crystal; space group; functional; result
AlZnMgSc; Pmmm; r2SCAN; "minimum Mg–Zn interatomic distance 2.88 angstrom; minimum Sc–Al interatomic distance 2.88 angstrom"
AlGaBa; P4/nmm; r2SCAN; "minimum Ga–Al interatomic distance 2.73 angstrom; minimum Ba–Ga interatomic distance 3.36 angstrom"
Na₂Cm(CO₃)(PO₄); P2₁/m; r2SCAN; "minimum C–O interatomic distance 1.25 angstrom; minimum P–O interatomic distance 1.53 angstrom; minimum Na–O interatomic distance 2.27 angstrom; Cm–O nearest-neighbor distance 2.33 angstrom"
C14H20BN; P21/m; r2SCAN+rVV10; "minimum C–H interatomic distance 1.08 angstrom; minimum C–N interatomic distance 1.34 angstrom; minimum B–N interatomic distance 1.62 angstrom"
CaYIn2; Fm-3m; r2SCAN; "minimum Ca–In interatomic distance 3.28 angstrom; minimum Y–In interatomic distance 3.28 angstrom"
Bi₄Pt; I4₁/a; r2SCAN+rVV10; minimum Pt–Bi interatomic distance 2.91 angstrom
In₃Rh₂Ba₃; Cmcm; r2SCAN; "minimum Rh–In interatomic distance 2.72 angstrom; minimum Ba–In interatomic distance 3.39 angstrom; minimum Ba–Rh interatomic distance 3.45 angstrom"
CuPdSrAs₂; P4/nmm; r2SCAN; "minimum Pd–As interatomic distance 2.52 angstrom; minimum Cu–As interatomic distance 2.54 angstrom; minimum Sr–As interatomic distance 3.32 angstrom"